| Compound | Theory | Remark | Highest optical phonon frequency at Γ [1/cm] |
|---|---|---|---|
| hexagonal close-packed iridium | MEAM (force field) | without LO-TO splitting | 275 |